Computed values

We ran HSE06 on r2SCAN+rVV10 geometries on HfO₂:Mg,W (3.12 and 3.12 cat%, respectively) in the monoclinic P21/c phase (fully relaxed, single Hf₃₀MgWO₆₄ SQS) (remark: not checked against measurements) and found that its highest filled level relative to the polar Pca21 phase's (aligned at the anions) is 0.01 eV and its lowest empty level relative to the polar Pca21 phase's (aligned at the anions) is -0.11 eV. We ran HSE06 on r2SCAN+rVV10 geometries on Hf₀.₅Zr₀.₅O₂:Al,H (Pbcn, Al cation fraction 6.25%, H anion fraction 3.12%) (fully relaxed, single Hf₁₅Zr₁₅Al₂O₆₂H₂ SQS) (remark: not checked against measurements) and found that its highest filled level relative to the polar Pca21 phase's (aligned at the anions) is -0.18 eV and its lowest empty level relative to the polar Pca21 phase's (aligned at the anions) is 0.14 eV. When lanthanum and fluorine co-doped monoclinic Hf₀.₅Zr₀.₅O₂ (P21/c) with cation-site and anion-site dopant fractions of 3.12% and 1.56% respectively (fully relaxed, single Zr₁₆Hf₁₅LaO₆₃F SQS) is calculated with HSE06 on r2SCAN+rVV10 geometries (remark: not checked against measurements), the highest filled level relative to the polar Pca21 phase's (aligned at the anions) is 0.02 eV and the lowest empty level relative to the polar Pca21 phase's (aligned at the anions) is -0.25 eV. When Hf₀.₅Zr₀.₅O₂ in the tetragonal P42/nmc phase with 12.5% yttrium and 6.25% tungsten substitution on the cation sublattice (fully relaxed, single Hf₁₃Zr₁₃Y₄W₂O₆₄ SQS) is calculated with HSE06 on r2SCAN+rVV10 geometries (remark: not checked against measurements; the tetragonal cell is distorted, and is tetragonal only on average), the highest filled level relative to the polar Pca21 phase's (aligned at the anions) is -0.14 eV and the lowest empty level relative to the polar Pca21 phase's (aligned at the anions) is 0.49 eV. When Hf₀.₅Zr₀.₅O₂:Ba,Ta (6.25 and 12.5 cat%, respectively) in the monoclinic P21/c phase (fully relaxed, single Hf₁₃Zr₁₃Ta₄Ba₂O₆₄ SQS) is calculated with HSE06 on r2SCAN+rVV10 geometries (remark: not checked against measurements; the monoclinic phase is strongly distorted), the highest filled level relative to the polar Pca21 phase's (aligned at the anions) is -0.21 eV and the lowest empty level relative to the polar Pca21 phase's (aligned at the anions) is 0.14 eV. When monoclinic (P21/c) ZrO2 with Ca on 3.12% of the cation sites and W on 3.12% of the cation sites (stress-free, one quasi-random Zr30CaWO64 cell) is calculated with HSE06 on r2SCAN+rVV10 geometries (remark: not checked against measurements), the highest filled level relative to the polar Pca21 phase's (aligned at the anions) is -0.03 eV and the lowest empty level relative to the polar Pca21 phase's (aligned at the anions) is -0.12 eV. We ran HSE06 on r2SCAN+rVV10 geometries on HfO₂ + 9.38 at.% Sc + 9.38 at.% V (cation basis), orthorhombic Pbca, antipolar (fully relaxed, single Hf₂₆Sc₃V₃O₆₄ SQS) (remark: not checked against measurements) and found that its highest filled level relative to the polar Pca21 phase's (aligned at the anions) is -0.09 eV and its lowest empty level relative to the polar Pca21 phase's (aligned at the anions) is 0.03 eV. When Al/H co-substituted tetragonal Hf₀.₅Zr₀.₅O₂ of space group P42/nmc, with Al on 3.12% of cation sites and H on 1.56% of anion sites (fully relaxed, single Zr₁₆Hf₁₅AlO₆₃H SQS) is calculated with HSE06 on r2SCAN+rVV10 geometries (remark: not checked against measurements), the highest filled level relative to the polar Pca21 phase's (aligned at the anions) is -0.12 eV and the lowest empty level relative to the polar Pca21 phase's (aligned at the anions) is 0.13 eV. We ran HSE06 on r2SCAN+rVV10 geometries on the non-polar Pbcn phase of ZrO₂ with 12.5% of the cations replaced by Sc and 6.25% by W (fully relaxed, single Zr₂₆Sc₄W₂O₆₄ SQS) (remark: not checked against measurements) and found that its highest filled level relative to the polar Pca21 phase's (aligned at the anions) is -0.29 eV and its lowest empty level relative to the polar Pca21 phase's (aligned at the anions) is 0.27 eV. We ran HSE06 on r2SCAN+rVV10 geometries on monoclinic Hf₀.₅Zr₀.₅O₂ (P21/c) with Sr on 3.12% of its metal sites, 1.56% of its O sites vacant as charge compensation and an extra 1.56% vacant without it (fully relaxed, single Zr₁₆Hf₁₅SrO₆₂ SQS) (remark: not checked against measurements) and found that its highest filled level relative to the polar Pca21 phase's (aligned at the anions) is 0.33 eV and its lowest empty level relative to the polar Pca21 phase's (aligned at the anions) is -0.06 eV. When monoclinic (P21/c) ZrO2 with Zn on 6.25% of the cation sites and W on 6.25% of the cation sites (stress-free, one quasi-random Zr28Zn2W2O64 cell) is calculated with HSE06 on r2SCAN+rVV10 geometries (remark: not checked against measurements), the highest filled level relative to the polar Pca21 phase's (aligned at the anions) is -0.03 eV and the lowest empty level relative to the polar Pca21 phase's (aligned at the anions) is -0.04 eV. When Hf₀.₅Zr₀.₅O₂ in the tetragonal P42/nmc phase with 6.25% germanium and 6.25% cerium substitution on the cation sublattice (fully relaxed, single Hf₁₄Zr₁₄Ge₂Ce₂O₆₄ SQS) is calculated with HSE06 on r2SCAN+rVV10 geometries (remark: not checked against measurements), the highest filled level relative to the polar Pca21 phase's (aligned at the anions) is -0.09 eV and the lowest empty level relative to the polar Pca21 phase's (aligned at the anions) is -0.03 eV.